Calculated properties

| Formula | System | Theory | Remark | Result |
|---|---|---|---|---|
| tetragonal RbAlF$_{4}$(001) on a 4H SiC(11$\bar{2}$0) substrate | - | r2SCAN+rVV10 | - | W$_{sep}$ 0.20 J m⁻²; shortest nearest-neighbor distance across the interface 3.17 Å; interface dipole potential -0.63 eV |
| chalcopyrite CuInTe$_{2}$(103) contacted by hexagonal NiSb(10$\bar{1}$1) | - | r2SCAN+rVV10 with HSE06 band edges | this method failed a lab check: a barrier's change between two metals on one substrate | n-SBH 0.36 eV; p-SBH 0.47 eV |
| crystalline Pt/amorphous HfO$_{2}$ stack, with 7 O/nm² at the interface | - | DFT-r2SCAN | a learned potential made the glass; this method failed its lab check | effective metal work function 6.465 eV |
| P-3m1 HfS2(0001) on Fm-3m Mg2Ge(110) | - | r2SCAN+rVV10 | - | W$_{sep}$ 0.46 J m⁻²; shortest nearest-neighbor distance across the interface 2.61 Å; interface dipole potential 1.11 eV |
| interface of InAlAs (In content 6.25%) with InGaAs (In content 12.5%) on GaAs(110) | - | HSE06+SOC | - | CBM of the second layer relative to the first layer -0.232 eV; VBM of the first layer relative to the second layer -0.558 eV; computed energy gap of the first layer 1.897 eV; computed energy gap of the second layer 1.108 eV |
| Al$_{3}$Sc(111) in contact with LiF(110) | - | r2SCAN+rVV10 | this method failed a lab check: a work of adhesion's change between two substrates | W$_{sep}$ 0.58 J m⁻²; effective work of adhesion min(W$_{sep}$, 2γ_metal) 0.58 J m⁻²; contact angle (CA) 128 degrees |
| tetragonal CuBSe$_{2}$(101) on a cubic LaAlO$_{3}$(110) substrate | - | r2SCAN+rVV10 | - | W$_{sep}$ 0.82 J m⁻²; shortest nearest-neighbor distance across the interface 1.33 Å; interface dipole potential 0.94 eV |
| interface of HgZnTe (Hg content 50%) with InSb on MgTe(110) | - | HSE06+SOC | this method failed a lab check: barrier for electrons | CBM of the second layer relative to the first layer 0.051 eV |
| hexagonal Li$_{3}$P(0001) contacted by α-Pt$_{2}$Si(112) | - | r2SCAN+rVV10 with HSE06 band edges | this method failed a lab check: a barrier's change between two metals on one substrate | n-SBH 0.15 eV; p-SBH 1.13 eV |
| Fm-3m ZrO2(111) on Imma MgB7(001) | - | r2SCAN+rVV10 with HSE06 band edges | - | VBM of the film relative to the substrate -2.38 eV; CBM of the film relative to the substrate 0.46 eV |
| H as an interstitial at the interface of SiO2 on Si(001), rough model | 1.69×10¹⁴ per cm² | DFT-r2SCAN | another sort of site lies lower; energies inside the oxide are probably several eV too high; an idealized interface; this method failed its lab check | energy of an interstitial in bulk Si relative to the main interface site 0.71 eV; relative energy of the interface interstitial (main interface site as zero) 0.00 eV; relative energy of the impurity substituting for O at the interface, referenced to the main interface site -0.13 eV; E(interstitial in SiO$_{2}$ bulk) − E(main interface site) 1.30 eV; energy at the O site in bulk SiO$_{2}$ relative to the main interface site 1.13 eV |
| In2Se3-tet on GaGeTe | - | r2SCAN+rVV10 | - | interface binding energy 12.18 meV Å⁻²; interlayer distance 3.665 Å; interface dipole energy 0.10 eV |
| tetragonal NbAs(103) on an orthorhombic Ag$_{2}$SeO$_{4}$(111) substrate | - | r2SCAN+rVV10 | this method failed a lab check: work of separation | W$_{sep}$ 1.13 J m⁻² |
| Cmcm HfTe5(021) on F-43m CdTe(110) | - | r2SCAN+rVV10 | - | shortest nearest-neighbor distance across the interface 3.02 Å; interface dipole potential -0.31 eV |
| rhenium in cobalt at 450 K | - | DFT-r2SCAN | - | Gibbs free energy of grain boundary segregation -0.315 eV; E$_{seg}$,min -0.618 eV; misfit volume ΔV 4.129 Å^3 |
| β′-NbRu(111) on a tetragonal InGaAs$_{2}$(001) [zincblende (100)] substrate | - | r2SCAN+rVV10 | this method failed a lab check: work of separation | W$_{sep}$ 2.88 J m⁻² |